First-principles data

At the DFT (PBEsol) level, TiMoN2 (P3m1) shows a density of states within about 0.2 eV of the Fermi level of 0.432 states/eV per atom and a mean Fermi velocity of 2.441 10⁵ m/s.
According to DFT (PBEsol), SrCaMn2O6 (P4/mmm) (remark: not the ground state) has a magnetic moment of 0.60 μB per atom.
According to DFT (PBE), SnCd3S2Se2 (P3m1, #156) (remark: doubtful) has a hole mass (harmonic mean over directions) of 1.401 m_e.
According to DFT (PBE), YScIn2N4 (Fmmm) has a hole mass (harmonic mean over directions) of 0.498 m_e.
At the PBE+D3(BJ) level, gamma-GaSe (biaxial ε∥ = +3%, (0001) plane) shows a strain normal to the (0001) plane of -1.984 %.
According to MACE-MPA-0 (machine-learned potential), Sr2HfTiO6 (Amm2) (-1.2% uniaxial strain along [100]) has a volume of 13.4 Å³ per atom.
According to r²SCAN+D3(BJ)-ATM+SOC, Sc3B5N8 (P3m1) (remark: doubtful: it includes the strain energy of another functional's geometry) has a formation energy of -0.51 eV per atom.
According to DFT (PBEsol), RuFe7 (P-6m2, #187) (pressure: 4 GPa) has a density of states within about 0.2 eV of the Fermi level of 1.109 states/eV per atom.
According to DFT (PBE), B5P2As2Sb (I-4m2, #119) has a formation energy of -0.02 eV per atom.
At the vdW-DF-C09 level, WGaIn7Se7 (P3m1, #156) shows a volume of 26.8 Å³ per atom.
According to PET-OMat-S (machine-learned potential), Ge3Si3N8 (Pm) (+1.5% biaxial strain in the (100) plane) has an energy relative to the unstrained cell of 6.020 meV/atom and a mean in-plane stress, positive in tension of 5.464 GPa.
According to PBE+D3(BJ), AlGaBAs3 (P63mc, #186) has a volume of 17.8 Å³ per atom.
According to DFT-LDA, a sheet of TiSeTe has a work function of 5.41 eV.
According to PET-OMAD-S (machine-learned potential), wurtzite Si0.5Ge0.5 (P63mc, #186) (-1.5% axial strain in the [11-20] direction) has a volume of 21.0 Å³ per atom.
According to DFT (PBE), AlScO3 (R32, #155) (remark: doubtful) has an electron effective mass of 1.91 electron masses.
In experiments on unstrained ZrCu (amorphous), the density is 7.3 g/cm³ (melt-spun metallic glass ribbon). At the DFT (PBEsol) level, ZrCu (Pm-3m, #221) (+0.5% axial strain in the [110] direction) shows a density of 7.657 g/cm³, a mean distance to the nearest neighbour of 2.790 Å, a shortest distance from Zr to its first shell of neighbours of 2.790 Å, a longest distance from Zr to its first shell of neighbours of 2.797 Å and a mean transverse strain of -0.207 %.